Calculated properties

Crystal, Space group, Method, Result
rhombohedral NpCl6, R-3, r²SCAN+rVV10, splitting between the top valence band and the next same-spin band 0.01 eV
orthorhombic Ba4La2Cu6O13, Fmmm, r²SCAN, splitting between the top valence band and the next same-spin band 0.03 eV
monoclinic Sr2CrTiO6, C2/m, r²SCAN+U, splitting between the top valence band and the next same-spin band 0.01 eV
monoclinic Mn2O(PO4), C2/c, r²SCAN+U, splitting between the top valence band and the next same-spin band 0.00 eV
monoclinic ferrous hydroxychloride, P21/c, r²SCAN+U, splitting between the top valence band and the next same-spin band 0.00 eV; energy distance to the opposite-spin VBM 0.01 eV
Li3PdIn2O6, C2/m, r²SCAN, splitting between the top valence band and the next same-spin band 1.25 eV
6H-strontium manganite, -, r²SCAN+U, splitting between the top valence band and the next same-spin band 0.04 eV
monoclinic KLiPdF5, C2/c, r²SCAN, splitting between the top valence band and the next same-spin band 1.31 eV
monoclinic Rb2YCu3F12, C2, r²SCAN, splitting between the top valence band and the next same-spin band 0.07 eV
double perovskite LiNd2OsO6, -, r²SCAN, splitting between the top valence band and the next same-spin band 0.10 eV
orthorhombic MgMn2Se3, Immm, r²SCAN, splitting between the top valence band and the next same-spin band 0.00 eV
trigonal BiRu2O6, P-31m, r²SCAN, splitting between the top valence band and the next same-spin band 0.19 eV
tetragonal plutonium pentafluoride, I4/m, r²SCAN+rVV10, splitting between the top valence band and the next same-spin band 0.10 eV
monoclinic Na2Rh2NpS6, C2/m, r²SCAN, splitting between the top valence band and the next same-spin band 0.12 eV
tetragonal K4CuNp3O12, I4/mmm, r²SCAN, splitting between the top valence band and the next same-spin band 0.18 eV; energy distance to the opposite-spin VBM 0.17 eV
tetragonal MnAl2Po4, I-42m, r²SCAN+rVV10, splitting between the top valence band and the next same-spin band 0.00 eV